Calculated properties

| Crystal | Symmetry | Case | Theory | Remark | Result |
|---|---|---|---|---|---|
| orthorhombic Cs2SiAsP | Ima2 | - | EV93 | - | directionally averaged hole effective mass (harmonic mean) 0.886 m_0 |
| ε-Cu3Sn | Pmmn | +0.8% biaxial strain in the (001) plane | SevenNet-l3i5 (machine-learned potential) | - | strain energy 0.526 meV per atom; ⟨σ_∥⟩ (tension positive) 0.719 GPa |
| orthorhombic CuNi3Ti4 | Pmmm | - | r2SCAN | without LO-TO splitting | ω_max(Γ) 283 1/cm |
| trigonal ZnCo2Ge2 | P-3m1 | on the lattice of Co2SiGe2 | HSE06 | without LO-TO splitting | ω_max(Γ) 294 1/cm |
| MgY2HfO6 | R-3 | - | WC | - | electron effective mass 0.61 m_0 |
| rhombohedral BiMg2SbO6 | R-3 | - | PBEsol | - | volume 13.2 Å³ per atom |
| monoclinic ordered Cs2SiAs1.5P0.5 | Cm | - | HSE06 | - | theoretical VBM–CBM gap 1.83 eV |
| tetragonal PdHf5 | P4/mmm | - | LDA | - | enthalpy of formation -0.23 eV per atom |
| tetragonal lanthanum sulfide bromide (LaSBr) | P4/nmm | - | HSE06+BSE | doubtful | E_b (lowest direct exciton) 0.602 eV; first bright exciton energy E_X 3.291 eV; n at 589 nm including e–h interaction 2.433 |
| MgZnO2 | P-4m2 | -1% uniaxial strain along [001] | r2SCAN | - | volume 11.8 Å³ per atom |
| hexagonal Ti2NAs | P63/mmc | - | PBEsol | - | bulk modulus B_0 195 GPa |
| fcc Ir | Fm-3m | -0.8% biaxial strain in the (111) plane | r2SCAN+D3(BJ) | - | basal-plane resistivity scaling figure of merit (ρ_0λ) 3.709 10⁻¹⁶ Ω m²; bulk resistivity × MFP, c direction 3.625 10⁻¹⁶ Ω m²; strain energy 4.895 meV per atom; ⟨σ_∥⟩ (tension positive) -7.111 GPa |
| trigonal ordered Ge0.25Si0.75 | P3m1 | -2.4% biaxial strain in the (0001) plane | r2SCAN | - | strain along the (0001) plane normal 0.763 % |
| trigonal NbTa2Si2C5 | P3m1 | - | OFR2 | - | electronic DOS in a window of about ±0.2 eV centered on the Fermi energy 0.406 states/eV per atom |
| MgV2Rh3 | P4/mmm | - | PET-OMat-S (machine-learned potential) | - | volume 14.3 Å³ per atom |
| monoclinic Mg6S5 | C2/m | - | N12 | - | enthalpy of formation -1.05 eV per atom |
| tetragonal ordered K1.5Na0.5Se | P-4m2 | - | SevenNet-0 (machine-learned potential) | - | volume 36.0 Å³ per atom |
| rhombohedral Cu4RbP3 | R-3m | - | MACE-MPA-0 (machine-learned potential) | - | lowest zone-center optical phonon frequency (negative if imaginary) 58.96 1/cm |
| trigonal PtHf3S3Se5 | P3m1 | -2% biaxial strain in the (0001) plane | r2SCAN+rVV10 | - | unit-cell parameter a 3.613 angstrom; length of lattice vector c 23.94 angstrom; D_calc 7.492 g/cm³; ⟨d_NN⟩ 2.553 angstrom; smallest first-neighbour distance of selenium 2.481 angstrom; distance from selenium to the furthest atom in its first coordination sphere 2.654 angstrom |
| monoclinic Hg2SnTeSSe | P21 | at 1 GPa | HSE06 | - | theoretical direct band gap 1.389 eV |
| monoclinic Bi6Y3LuLa2 | C2/m | - | SOGGA | - | volume 31.3 Å³ per atom |
| Ba2Ta2Se2OF2 | I4/mmm | on the lattice of Ba2V2Se2OF2 | PBEsol+SOC | - | theoretical VBM–CBM gap 0.00 eV |
| monoclinic iodine monobromide (IBr) | P21/c | at 1 GPa | r2SCAN+D3(BJ) | doubtful: it relaxed to a cell whose proportions differ from the given one's by over 8% | volume 34.9 Å³ per atom |
| hexagonal CuLaSb | P63/mmc | - | LDA | - | enthalpy of formation -0.79 eV per atom |
| orthorhombic Na2POF5 | Imm2 | - | r2SCANh | - | volume 14.4 Å³ per atom |
| Zr2PdAl3 | R-3m | - | HSE06 | - | c33 263.1 GPa; c44 76.31 GPa; VRH Poisson's ratio 0.240; speed of sound (longitudinal, polycrystalline) 6.458 km/s; polycrystalline shear wave velocity 3.775 km/s; θ_D^el 482.0 K |
| triclinic SiGe5O12 | P1 | - | r2SCAN+D3(BJ)-ATM | doubtful: it includes the strain energy of another functional's geometry | enthalpy of mixing ΔH_mix from the C2/c end members SiO2 and GeO2 5.337 meV per atom |
| hexagonal NbMoS2Se2 | P-6m2 | - | r2SCAN+D3(BJ) | - | enthalpy of formation -1.02 eV per atom |
| cubic GaZnCoAg | F-43m | - | MACE-MPA-0 (machine-learned potential) | - | volume 14.2 Å³ per atom |
| tetragonal AlPt2Mo | P4/mmm | - | MACE-MPA-0 (machine-learned potential) | - | c44 124.1 GPa; VRH Poisson's ratio 0.335; speed of sound (longitudinal, polycrystalline) 4.835 km/s; polycrystalline shear wave velocity 2.408 km/s; θ_D^el 328.0 K |
| trigonal SnHf2S2Se4 | P3m1 | - | HSE06+D3(BJ) | without LO-TO splitting | ω_max(Γ) 345 1/cm |
| orthorhombic ordered RbLiZn0.5Cd0.5Se2 | C222 | on the lattice of Rb2Li2MgZnSe4 | DD-PBE0 | - | theoretical VBM–CBM gap 3.17 eV |